DFT results

formula  system  method  remark  κ_L reduction at 300 K [%]  additional thermal resistivity at 300 K [m K/kW]
3C-silicon carbide  K-for-Si substitution, q = +1, S = 2/2, without phonon–carrier scattering, n_def = 1×10²⁰ cm⁻³  r2SCAN + T-matrix and Boltzmann transport  this method missed its lab check on dopants that give free carriers; the defect's scattering is probably a little low; leaves out scattering by the defect's spin or reorientation; may not be converged in the phonon mesh  59  2.8